## CdHgTe₂ (space group P4̄m2)
DFT (r2SCAN) results
E_f: -0.4 eV per atom

## SnGe₃ (space group P4̄m2), (102) surface plane
DFT (r2SCAN) results
surface energy σ: 0.9 J/m^2

## InZn₂AgTe₄ (space group I4̄)
an optimally tuned hybrid (PBE-based) results
tuned short-range Hartree–Fock exchange fraction: 32.2 %
mean-square spread of the Wannier orbital chosen for optimal tuning: 3.41 Å²

## Rh₈CuK₇Rb₁₆Cl₄₈ (space group Cm)
HSEsol results
calculated band gap Eg: 2.9 eV

## ZrSi₂O₆ (space group C2/c), (311̄) surface plane
DFT (r2SCAN) results
surface energy σ: 1.3 J/m^2

## tetragonal red lead, Ag at an interstitial site
the study of a defect (r2SCAN, against HSE06's band edges) results
defect formation energy E_f (EF at midgap, most favorable chemical potentials): 0.63 eV
energy to form the interstitial from its elemental reservoir at a mid-gap Fermi level: 0.63 eV

## cubic indium oxide, vanadium substitutional on In
the study of a defect in HSE06 (with r2SCAN's lattice and size correction) results
HSE06 donor ionization energy: 0.39 eV
HSE06-calculated depth ΔE of the deepest defect level from the closer of Ec and Ev: 1.17 eV

## TaHfN₂ (space group Pbcm)
DFT-PBEsol results
B0: 317 GPa

## WTe₃O₁₂ (space group R3̄c)
hybrid DFT (HSE06) results
net magnetic moment μ: 0.0 μB per atom

## In₄SeS₅ (space group P3m1)
hybrid DFT (HSE06) results
calculated minimum vertical gap between the valence and conduction bands: 1.25 eV
calculated band-gap energy (incl. SOC): 1.10 eV

## Al₂Cu₂Se₃S (space group C2)
r2SCAN+rVV10 results
calculated density: 4.56 g/cm3
energy relative to competing phases: 4 meV atom⁻¹
cohesive energy: 4.15 eV per atom

## Ga₄Ti₃ (space group P2/m)
DFT (r2SCAN) results
B0: 117 GPa

## NdBi (space group Fm-3m), (100) surface
RPBE results
RPBE adsorption energy of H: 0.78 eV

## ReGa₂₄B₇N₃₂ (space group P1)
DFT (r2SCAN) results
calculated band gap Eg: 0.9 eV

## L12 AuPd₃, (110) surface plane
DFT (r2SCAN) results
E_vac − EF: 5.0 eV

## RbIr2Sb2 (space group I4/mmm)
r2SCAN+rVV10 results
net magnetic moment μ: 0.0 μB per atom

## Ni₂O₃ (nickel(III) oxide) (space group R3̄c)
r2SCAN+U results
B0: 205 GPa

## PbTe2 (space group I4/mcm), (213) surface
DFT-PBEsol results
E_vac − EF: 4.7 eV

## Rh₃LuC (space group Pm3̄m), (110) surface plane
r2SCAN+rVV10 results
surface energy σ: 2.5 J/m^2

## LaMg3Ir (space group Pnma)
r2SCAN+rVV10 results
weighted surface energy of the Wulff shape: 0.959 J/m^2
fraction of the Wulff shape covered by the predominant {hkl} family: 32 %
flatness of the Wulff polyhedron: 1.01
equilibrium crystal shape (ECS) elongation: 1.29
sphericity of the equilibrium crystal shape: 0.93
formation energy E_f of 5 nm NPs: -0.181 eV per atom

## AgInTe₂ (silver indium telluride) (space group I4̄2d)
the Wannier-Mott model (on r2SCAN's masses and permittivity) results
remark: by the Wannier-Mott model
calculated exciton binding energy included in the optical gap: 0.01 eV

## Hf₃ScN₂ (space group P3̄m1)
DFT (r2SCAN) results
calculated density: 10.79 g/cm3
energy relative to competing phases: 100 meV atom⁻¹
cohesive energy: 6.79 eV per atom
total density of states (TDOS) at EF: 0.79 per eV per atom

## Ni₁₂FeSi₃ (space group P4/mmm)
DFT (r2SCAN) results
remark: the magnetic order is undecided
max. atomic moment: 3.24 μ_B
saturation magnetic polarisation Js: 0.45 T
abs(P(EF)): 55 %
E(lowest non-FM order) − E(FM): 2 meV per magnetic atom

## InRuO4 (space group P21/c)
DFT (r2SCAN) results
calculated density: 6.61 g/cm3
energy relative to competing phases: 5 meV atom⁻¹
cohesive energy: 4.71 eV per atom

## Al₂CaSi₂ (space group P3̄m1), (101̄2) surface plane
DFT (r2SCAN) results
E_vac − EF: 3.2 eV

## CdSiSb₂ (space group I4̄2d)
r2SCAN+rVV10 results
B0: 54 GPa

## TaFeSi (space group Pnma)
r2SCAN+rVV10 results
shear modulus μ: 116 GPa
tensile modulus: 293 GPa

## zinc-blende magnesium oxide
TDDFT on the F centre (PBE0, in an embedded cluster) results
band-averaged optical absorption energy of the F centre calculated with TD-DFT: 4.34 eV
TDDFT transition energy of the lowest F-center sub-band: 4.34 eV
F-band splitting from TDDFT: 0.00 eV

## CrFeSb4 (space group P2/m), (011) surface
DFT (r2SCAN) results
Ead (intact NH₃, r2SCAN): -0.84 eV

## W₄Nb₄Ta (space group I4/mmm)
DFT (r2SCAN) results
equilibrium crystal shape (ECS) elongation: 1.04
flatness of the Wulff polyhedron: 1
weighted surface energy of the Wulff shape: 2.86 J/m^2
formation energy E_f of 5 nm NPs: 0.327 eV per atom
sphericity of the equilibrium crystal shape: 0.95

## GdAuGa2 (space group Cmcm)
DFT (r2SCAN) results
max. atomic moment: 7.11 μ_B
saturation magnetic polarisation Js: 1.09 T
abs(P(EF)): 19 %
E(lowest non-FM order) − E(FM): 8 meV per magnetic atom

## ScTa2Al4 (space group I4/mmm)
phonons alone in r2SCAN, at 300 K results
r2SCAN electron mean free path at 300 K: 9.9 nm